cubic AgBr(100) grown on cubic BaTe(100) | r2SCAN+rVV10 | ideal work of separation (W_sep) 0.644 J m⁻² | shortest interatomic distance across the interface 2.68 Å | interfacial dipole 0.881 eV
cubic CdTe(100) grown on tetragonal ThOTe(001) | r2SCAN+rVV10 | ideal work of separation (W_sep) 0.232 J m⁻² | shortest interatomic distance across the interface 3.30 Å | interfacial dipole 0.411 eV
P63/mmc V2AlC(0001) on Fm-3m TiN(100) | r2SCAN+rVV10 | ideal work of separation (W_sep) 3.06 J m⁻² | shortest interatomic distance across the interface 2.05 Å | work function difference (V2AlC minus TiN) 1.97 eV
trigonal La2O2Se(0001) grown on hexagonal MoS2(0001), lattice match 2 | r2SCAN+rVV10 | ideal work of separation (W_sep) 0.407 J m⁻² | shortest interatomic distance across the interface 2.92 Å | interfacial dipole -0.314 eV
P63/mmc Zn(0001) on R-3m NaRhO2(0001) | r2SCAN+rVV10 (remark: this method failed a lab check: work of separation) | ideal work of separation (W_sep) 0.737 J m⁻²
Fm-3m Au(111) on Pmc21 ScAlN2(100) [wurtzite (11-20)] | r2SCAN+rVV10 (remark: this method failed a lab check: work of separation) | ideal work of separation (W_sep) 1.58 J m⁻²
hexagonal V2AlC(0001) grown on cubic ZrC(100), lattice match 2 | r2SCAN+rVV10 | ideal work of separation (W_sep) 3.80 J m⁻² | shortest interatomic distance across the interface 2.06 Å | work function difference (V2AlC minus ZrC) 0.759 eV
Pm-3n Nb3Te(100) on Fm-3m Cu(100), fit 3 | r2SCAN+rVV10 | ideal work of separation (W_sep) 2.83 J m⁻² | shortest interatomic distance across the interface 2.40 Å | work function difference (Nb3Te minus Cu) -0.868 eV